DFT results

DFT (LDA) predicts that a two-dimensional (2D) nanosheet of GaTe has an E_vac − E_VBM of 5.12 eV.

RPBE gives a two-dimensional (2D) nanosheet of PtSnS2Se2 (+1.2% biaxial strain in its plane) (remark: doubtful) an E_vac − E_VBM of 5.90 eV.

HSE06@PBE predicts that a two-dimensional (2D) nanosheet of Ga5InTe5Se (+1.5% biaxial strain in its plane) (remark: doubtful) has an E_vac − E_VBM of 5.69 eV.

HSE06@PBE gives a sheet of BiSb3Se2Te4 (+1% biaxial strain in its plane) an E_vac − E_VBM of 5.42 eV.